DFT results

Formula  Space group  Case  Method  Remark  Highest-frequency Γ mode without LO–TO splitting [cm^-1]
ordered Ta2.5Nb0.5C2  P4/m  P = 6 GPa  PBEsol  without LO-TO splitting  581